Computed values

| Crystal | Symmetry | Theory | Mean atomic volume [Å^3/atom] |
|---|---|---|---|
| tetragonal TaCo2Al | P4/mmm | PBEsol | 12.5 |